We ran G0W0@ωB97X-D3(BJ)//ωB97X-D3(BJ) on gaseous Bi(OH)3 (name: trihydroxobismuth) and found that its ionization energy of occupied level 1, counted from the highest, degenerate levels grouped is 10.7 eV.

When the N adatom on single-layer 1T-SnS2 is calculated with GGA-PBEsol (remark: not checked against measurements; the adatom is metastable, as it's lower once it enters or rearranges the surface), the adsorption energy relative to the free atom (negative = bound) is -2.904 eV.

When nitrogen substituting for oxygen in amorphous gallium zinc oxide with Ga:Zn = 2:1 (at an O site originally bonded to Ga at 1.94 Å, Zn at 1.97 Å, Zn at 1.98 Å, Ga at 2.13 Å) is calculated with DD-PBE0 (remark: a learned potential made the glass; not checked against measurements, and a related check on crystals missed; a single hole may be bound too weakly; one site in one model; includes a lasting rearrangement of the glass), the effective correlation energy U is -0.77 eV.

When Si-site Ge adjacent to Si-site Zr in low quartz (O2Si) (charge -1, spin 1/2, about C1 symmetry, nucleus: Ge with 4 O at 1.80 to 1.95 Å, part of the defect and with the most spin) is calculated with DD-PBE0 on HSE06 geometries (remark: a lower, rearranged state exists; the isotropic part lacks core polarization), the ⁷³Ge isotropic HF parameter a is -809 MHz and the ⁷³Ge axial hyperfine parameter b (defined by A∥ = a + 2b) is -18.0 MHz.

When the reaction NH2OH + GeH4 → GeH3(ONH2) + H2 in aqueous solution (undissociated molecules at 1 mol/L in pure water, no explicit solvent) is calculated with LC-ωPBE-D3(BJ)/SMD//B3LYP-D4 (remark: checked against only a few measurements), the ΔrG(25 °C) is 14.1 kJ/mol.

We ran r2SCAN+rVV10 on initially adsorbate-free CoSi2(111) with an outermost Si-Co-Si trilayer, bearing 8.2 adsorbed O atoms per nm² (1.10 nm² cell) (remark: a rebuilt layer, which a real surface needn't reach) and found that its number of cleaved back bonds in the supercell is 15.

When nitrogen in-diffusion at the stepped Mo(321) surface (the most weakly bound atom of an adsorbed layer of 5.4 N atoms/nm² (3 per cell), with the others left on the surface, from its most stable site on the surface to that up to 2.15 Å deep) is calculated with BEEF-vdW on rescaled rev-vdW-DF2 geometries (remark: not checked against measurements; a whole plane shifted sideways, so it may depend on the slab's size; the highest saddle may be that of a move along the surface; the saddle leads to a state with another adatom moved), the ZPE-uncorrected overall barrier is 1.79 eV.

We ran ωB97X-D3(BJ) on the transition structure for formation of HfClF3 and SnCl3F via gas-phase ligand exchange of HfF4 with SnCl4 (singlet path, step 1 of 2) and found that its Hf-F bond length (bond that breaks during the reaction) is 2.14 Å, its Mayer bond index of the Hf-F bond that the reaction cleaves is 0.40, its Sn-Cl bond length (bond that breaks during the reaction) is 2.57 Å, its Mayer bond index of the Sn-Cl bond that the reaction cleaves is 0.56, its Hf-Cl internuclear distance for the bond formed in going from reactants to products is 2.53 Å and its Mayer bond index of the Hf-Cl bond that the reaction creates is 0.58.

When Hf(NH3)I2(a) → Hf(NH3)I(a) + I(a) on HfN(100)-Hf/N is calculated with harmonic transition-state theory on r2SCAN+rVV10//rev-vdW-DF2 (remark: the same calculation in rev-vdW-DF2 missed its lab check on barriers; a lower minimum than the products' lies just after the saddle), the log10(k_rev/s⁻¹) at 300 °C, per site at unit coverages is 10.9.

We ran r2SCAN-D4/SMD//B3LYP-D4 on the aqueous cleavage of the Ge-Si bond of GeH-Si at a corner of a ten-atom cage cut from silicon and capped with H, as on a (111) face, with Si elsewhere (a cluster model of SiGe) by OH⁻ (3 further explicit waters, etchant at 1 mol/L, direct path with no adduct) (remark: this method missed its lab check; ωB97M-V's barriers for Ge and SiGe are far above those from measured etch rates) and found that its log10 of the reaction rate per bond in 1/s from the Eyring equation at 25 °C with 1 M etchant is -8.1.

When CH3CH(CH3)NCHCHNC(CH3)CH3 adsorbed on the (010) surface of NiSi with mixed Ni/Si termination (lattice parameters b < a < c) is calculated with r2SCAN+rVV10//rev-vdW-DF2 (remark: the same calculation in rev-vdW-DF2 missed its lab check), the formation energy relative to CH4(g), NH3(g) and H2(g) is 5.92 eV.

We ran r2SCAN on HSE06 geometries on Ga-site Li adjacent to Ga-site Si in beta-Ga2O3 (charge +1, spin 1, on the Ga site with 4 O at a mean 1.84 Å and the Ga site with 4 O at a mean 1.84 Å, about C1 symmetry, nucleus: Ga with 6 O at 1.91 to 2.09 Å, 2.0 Å from the atom with the most spin) and found that its spin density integrated over the atom's Voronoi cell is -0.008 electrons.

When a Pca2_1 HfO2 (100) slab in vacuum (6 cation layers) (polar axis c, 1×2 cell, bare, doped with 1 N for O and 1 F for O per 51 Å² cell, dopants in the second cation layer) is calculated with r2SCAN+rVV10 (remark: not checked against measurements; the doped film is only metastable), the mean change on doping in the bond vectors of cation layer 1, counted from the face near the dopants is 0.09 Å, the mean change on doping in the bond vectors of cation layer 2, counted from the face near the dopants is 0.10 Å, the mean change on doping in the bond vectors of cation layer 3, counted from the face near the dopants is 0.06 Å, the mean change on doping in the bond vectors of cation layer 4, counted from the face near the dopants is 0.02 Å, the mean change on doping in the bond vectors of cation layer 5, counted from the face near the dopants is 0.01 Å and the mean change on doping in the bond vectors of cation layer 6, counted from the face near the dopants is 0.00 Å.

We ran rev-vdW-DF2 on the reaction Ir(MeCp)* + H* → Ir* + MeCpH* on Ir(100) (MeCpH: 1-methylcyclopentadiene) (remark: this method missed its lab check; only an estimate, as no saddle converged) and found that its ETS − EIS, with the reactants adsorbed separately as the initial state is 2.01 eV.

We ran RPBE//rev-vdW-DF2 on MoOBr4(ads) on Mo5Si3(110) with Si termination (remark: the same calculation in rev-vdW-DF2 missed its lab check) and found that its adsorption energy (negative values indicate binding) is -1.83 eV and its formation energy relative to Mo(s), HBr(g), H2O(g) and H2(g) is -2.78 eV.

When missing O atom near the interface of amorphous Al2O3 with amorphous SiO2 (2.6 Å into the amorphous Al2O3 from interface 1, total charge 0, reaction: the O vacancy + H2 → 2 H on its cations) is calculated with HISS + transition-state theory with a kT/h prefactor (remark: one path at one site in one model; not checked against measurements), the log10 of the ZPE-corrected forward rate constant in s⁻¹ at 125 °C is 8.4, the log10 of the ZPE-corrected forward rate constant in s⁻¹ at 400 °C is 10.5, the log10(k_reverse [s⁻¹]) at 125 °C, incl. ZPE is -20.1 and the log10(k_reverse [s⁻¹]) at 400 °C, incl. ZPE is -6.4.

We ran LAK on r2SCAN geometries on a Zn atom (bonded to 4 O; 3.52 Å from the defect) at an O vacancy holding two H (charge +2; as one H on metal and a hydroxyl; the missing O was bonded to 1 In and 2 Zn; nearest metals Zn at 1.7 Å, In at 2.1 Å, Zn at 2.5 Å, In at 3.4 Å and In at 3.5 Å) in a-In-Zn-O (cation ratio In:Zn = 2:1) (remark: such values missed their lab check; a learned potential made the glass; the sign means little, as η is near 1) and found that its C_Q(⁶⁷Zn) is 17.1 MHz.

When vanadium on W's site in free-standing monolayer WSi2N4 is calculated with HSE, the stable defect charge q (EF = midgap) is -1 e, the most positive thermodynamically stable charge is 0.00 e and the lower limit of the stable charge-state range is -1 e.

We ran DD-r2SCAN on the Ga vacancy adjacent to F at an interstitial site in wurtzite GaN (net spin 1 μB at charge +1 and 2 μB at charge 0) (remark: the spin is unsure; may be a broken-symmetry spin state; the same atoms are lower as another defect) and found that its charge-state transition level (+/0) referenced to the VBM is 1.40 eV and its charge-state transition level (+/0) under the CBM is 2.29 eV.

When the reaction Ti(CH3)Cl3* → TiCl3* + CH3* on Al-terminated γ-TiAl(110) precovered with 3.7 CH3CH(CH2)CH3 per nm² (1.37 nm² cell) is calculated with rev-vdW-DF2 (remark: this method missed its lab check on clean surfaces' barriers; the saddle has no imaginary mode on a rigid slab; the layer rearranges into a higher form than its reference, and a lower one may exist; may include a further rebuilding of the surface; any barrier to entering the layer is left out), the apparent activation barrier, referenced to the gas-phase reactant is 0.24 eV.

We ran r²SCAN on Al-site Ti in wurtzite AlN (space group P6_3mc, #186) (net spin 0 μB at charge +1 and 1 μB at charge 0) (remark: from an extrapolated curve; such barriers missed their lab check, and real ones can be far lower) and found that its classical electron capture barrier at charge +1 from the configuration coordinate diagram is 0.28 eV.

We ran rev-vdW-DF2 with HSE06 band edges on In on Si's site in ZrSiO4 (space group I41/amd) (with the pure elements as reservoirs) (remark: not converged with the cell's size; not checked against measurements) and found that its defect formation energy with EF halfway between the VBM and CBM is 6.74 eV and its q minimizing the formation energy E_f(q) at EF = Eg/2 above the VBM is -1 e.

When Ti-substituted Hf0.5Zr0.5O2 with the tetragonal P42/nmc structure and an Ti cation fraction of 12.5% (clamped to the polar phase's (111) plane at -2% biaxial strain, in its own lowest orientation, one quasi-random Hf14Zr14Ti4O64 cell) is calculated with r2SCAN+rVV10 (remark: the tetragonal cell is distorted, and is tetragonal only on average), the average transverse effective charge Z*T of Ti is 5.34 e, the average transverse effective charge Z*T of Hf is 5.32 e, the average transverse effective charge Z*T of Zr is 5.36 e and the average transverse effective charge Z*T of O is -2.67 e.

When the decomposition of surface-bound HCHO to surface-bound HCO and H on Ru(0001) with 2.9 coadsorbed PF3 per nm² (1.02 nm² cell) is calculated with harmonic transition-state theory on optB88-vdW//rev-vdW-DF2 (remark: the same calculation in rev-vdW-DF2 missed its lab check on clean surfaces' barriers), the log10 k_fwd (s⁻¹) at 200 °C is 11.8, the log10 k_fwd (s⁻¹) at 300 °C is 12.1, the log10 k_fwd (s⁻¹) at 400 °C is 12.3 and the log10(k_rev/s⁻¹) at 300 °C, per site at unit coverages is 8.5.

We ran r2SCAN+rVV10//rev-vdW-DF2 on Ti(N(CH3)2)4 adsorbed on Si-terminated C54-TiSi2(111) precovered with 13.2 H per nm² (1.82 nm² cell) (remark: the same calculation in rev-vdW-DF2 missed its lab check on clean surfaces; the surface itself rearranges; the layer rearranges into a lower form than its reference; the layer has a lower arrangement that the search missed; the search may have missed a lower arrangement of the layer; may include a further rebuilding of the surface; the clean surface was searched harder than the layer) and found that its shift in adsorption energy vs. the clean surface (positive if weaker) is 0.34 eV.

When an In dangling bond (backed by two P and one O) with added H near the interface of HfO2 on In-terminated InP(001) (1.0 Å into the InP from interface 2, the lower cation-terminated (001) face of InP against HfO2) is calculated with HSE (remark: one site in one model; a lower structure may be missing; not checked against measurements), the energy to release H into an interstitial site 6.1 Å into InP, Fermi level mid-gap in InP is -0.31 eV and the binding energy (bound if positive) versus interstitial H at a depth of 6.1 Å in InP, Fermi energy at the CBM of InP is 0.89 eV.

When Sb in solid solution in Hf (space group P6_3/mmc, #194) is calculated with r²SCAN (remark: this method missed its lab check on differences between solutes), the equilibrium vacancy-mechanism diffusion activation energy Q, measured from its lowest-energy site is 3.24 eV.

When the reaction Cu(Me-amd)* → Cu(CH3NC(CH2)NCH3)* + H* on Al/Cu-terminated θ-CuAl2(101) (Me-amd: N,N'-dimethylacetamidinate) is calculated with rev-vdW-DF2, the C-H bond length in the transition state (breaking bond) is 1.75 Å, the abs(ν_imag) at the TS, rigid slab is 795 cm⁻¹, the q_Bader(ads) at the TS is -2.48 e and the zero-point energy correction to the forward activation energy is -0.19 eV.

We ran DD-PBE0 on HSE06 geometries on O-site N adjacent to O-site N in MgO (space group Fm-3m, #225) (charge +3, spin 1/2, about C2v symmetry, nucleus: Mg with 4 O at 1.89 to 2.11 Å and 2 N at 1.98 to 2.54 Å, 2.54 Å from the atom with the most spin, mean of 2 alike) and found that its ²⁵Mg nuclear quadrupole coupling constant is -6.00 MHz and its spin density integrated over the atom's Voronoi cell is 0.024 electrons.

We ran DD-RSH-CAM on Ge-site Gd in rutile GeO2 (remark: a further charge may be stable; this method missed its lab check) and found that its highest stable defect charge state is 1 e and its lower limit of the stable charge states is -1 e.

We ran GGA-PBEsol on the band of the antisymmetric Si-C stretch of CH3 bonded to Si (mixed with the rock of CH3 bonded to Si; one mode per cell) at the reacting site after the step SiMe3(NMe2) → SiMe3* + NMe2* on bare silver (111) substrate (1.2 nm² cell) (remark: the product may have lower forms) and found that its mean length of the bonds involved in the stretch is 1.896 Å.

We ran r²SCAN on ClNa (space group Fm-3m, #225) (in tension along [100], other stresses relaxed) and found that its interatomic distance of the most elongated Na-Cl neighbor pair at 8.8% strain in tension is 3.043 Å, its interatomic distance of the most elongated Na-Cl neighbor pair at 9.4% strain in tension is 3.061 Å and its interatomic distance of the most elongated Na-Cl neighbor pair at 10% strain in tension is 3.078 Å.